DFT results

At the DFT-r2SCAN level, Si solute atom in the Σ7 (321)/[-111] symmetric tilt GB in face-centred cubic Rh (most stable interstitial site, one solute atom per 0.81 nm²) (remark: this method missed its lab check) shows a segregation energy from substitutional solution in bulk rhodium (negative when the solute is bound) of -0.56 eV.